At the GGA-PBEsol level, the band of the wag of CH2 bonded to two C (one mode per cell) at the reacting site after the step Si-H* + Si(nPr)(OMe)3 → Si-Si(nPr)(OMe)2* + MeOH on H-saturated Si(100)-2×1 (two H per dimer, one on each Si) (in-plane cell area of 1.2 nm²) (remark: not checked against measurements; the product may have lower forms) shows an infrared band strength per cell for out-of-plane polarisation of 1.5 km/mol.

According to rev-vdW-DF2, the band of the C-C stretch of CH bonded to two C and Hf (2 modes per cell) at the reacting site after the step O-H* + HfCp(NMe2)3 → O-Hf(C5H5)(NMe2)2* + HNMe2 on low-cristobalite SiO2(101) (single-silanol coverage: 4.9 nm⁻²) (in-plane cell area of 1.6 nm²) (remark: not checked against measurements; the product may have lower forms) has an infrared band strength per cell for out-of-plane polarisation of 0.0 km/mol.